First-principles data

Compound & Case & Method & Remark & Result \\
\hline
non-crystalline Ga-Zn oxide of metal composition Ga:Zn = 1:1 & O atom (bonded to 1 Ga and 2 Zn at 1.80 to 1.96 Å), pristine structure from quench run 2 & LAK on r2SCAN geometries & such values missed their lab check; a learned potential made the glass; the sign means little, as η is near 1 & quadrupole coupling C_Q of ¹⁷O -4.16 MHz \\
amorphous Ga2O3 (a-Ga2O3) & O atom (bonded to 3 Ga at 1.91 to 1.96 Å), pristine structure from quench run 4 & r²SCAN & such values missed their lab check; a learned potential made the glass & quadrupole coupling C_Q of ¹⁷O 4.90 MHz; field-gradient asymmetry η 0.42 \\
amorphous InGaZnO_x (In/Ga/Zn molar ratio 1/1/2) & O atom (bonded to 1 Ga and 2 Zn at 1.85 to 1.95 Å), pristine structure from quench run 5 & HSE06 on r2SCAN geometries & such values missed their lab check; a learned potential made the glass & quadrupole coupling C_Q of ¹⁷O 4.60 MHz \\
amorphous Ga-Zn oxide (Ga:Zn = 5:1) & O atom (bonded to 2 Ga and 1 Zn; 3.76 Å from the defect) at an O vacancy holding one H (charge -1; as H on metal; the missing O was bonded to 3 Ga; nearest metals Ga at 1.5 Å, Ga at 1.7 Å, Ga at 1.9 Å, Ga at 3.3 Å and Ga at 3.5 Å) & r²SCAN & such values missed their lab check; a learned potential made the glass; metals trap two of the electrons, and in HSE06 such forms are almost never as stable as charge +1 & quadrupole coupling C_Q of ¹⁷O 5.13 MHz; field-gradient asymmetry η 0.20 \\
amorphous InGaZnO4 (a-InGaZnO4) & O atom (bonded to 2 Ga and 1 Zn at 1.82 to 1.94 Å), pristine structure from quench run 7 & LAK on r2SCAN geometries & such values missed their lab check; a learned potential made the glass & quadrupole coupling C_Q of ¹⁷O 3.49 MHz \\
non-crystalline In-Zn oxide of metal composition In:Zn = 1:3 & O atom (bonded to 4 Zn at 1.91 to 2.00 Å), pristine structure from quench run 2 & r²SCAN & such values missed their lab check; a learned potential made the glass & quadrupole coupling C_Q of ¹⁷O -1.23 MHz; field-gradient asymmetry η 0.86 \\
amorphous In-Zn oxide (In:Zn = 2:1) & O atom (bonded to 3 In; 2.57 Å from the defect) at interstitial H (charge -1; as H on metal; nearest metals Zn at 1.6 Å, Zn at 1.7 Å, In at 3.0 Å, Zn at 3.3 Å and In at 3.4 Å) & LAK on r2SCAN geometries & such values missed their lab check; a learned potential made the glass; usually not the lowest form at this charge & quadrupole coupling C_Q of ¹⁷O 3.77 MHz \\
amorphous InGaZnO_x (In/Ga/Zn molar ratio 1/1/4) & O atom (bonded to 2 In and 2 Zn; 2.90 Å from the defect) at an O vacancy holding one H (charge +1; as H on metal; the missing O was bonded to 4 Zn; nearest metals Zn at 2.1 Å, Zn at 2.3 Å, Zn at 2.4 Å, Zn at 2.6 Å and Zn at 3.3 Å) & r²SCAN & such values missed their lab check; a learned potential made the glass; includes a lasting rearrangement of the glass & quadrupole coupling C_Q of ¹⁷O -2.38 MHz; field-gradient asymmetry η 0.26 \\
amorphous InGaZnO_x (In/Ga/Zn molar ratio 1/3/2) & O atom (bonded to 2 Ga; 3.53 Å from the defect) at interstitial H (charge -1; as H on metal; nearest metals Ga at 1.6 Å, Ga at 2.5 Å, Zn at 2.8 Å, Zn at 2.9 Å and Zn at 3.4 Å) & HSE06 on r2SCAN geometries & such values missed their lab check; a learned potential made the glass; usually not the lowest form at this charge; includes a lasting rearrangement of the glass; the sign means little, as η is near 1 & quadrupole coupling C_Q of ¹⁷O -5.47 MHz \\
amorphous In2O3 (a-In2O3) & O atom (bonded to 4 In; 2.36 Å from the defect) at interstitial H (charge -1; as H on metal; nearest metals In at 1.8 Å, In at 2.0 Å, In at 2.2 Å, In at 3.0 Å and In at 3.4 Å) & LAK on r2SCAN geometries & such values missed their lab check; a learned potential made the glass; usually not the lowest form at this charge; includes a lasting rearrangement of the glass & quadrupole coupling C_Q of ¹⁷O -2.51 MHz \\
amorphous InGaZnO_x (In/Ga/Zn molar ratio 1/3/6) & O atom (bonded to 1 Ga and 3 Zn; 3.28 Å from the defect) at an O vacancy holding two H (charge +2; as one H on metal and a hydroxyl; the missing O was bonded to 1 In, 1 Ga and 2 Zn; nearest metals Ga at 1.9 Å, Zn at 2.0 Å, Zn at 2.2 Å, In at 3.1 Å and Ga at 3.5 Å) & r²SCAN & such values missed their lab check; a learned potential made the glass & quadrupole coupling C_Q of ¹⁷O 3.90 MHz; field-gradient asymmetry η 0.87 \\
amorphous InGaZnO_x (In/Ga/Zn molar ratio 2/2/1) & O atom (bonded to 3 In and 1 Zn at 1.94 to 2.29 Å), pristine structure from quench run 1 & HSE06 on r2SCAN geometries & such values missed their lab check; a learned potential made the glass & quadrupole coupling C_Q of ¹⁷O -2.71 MHz \\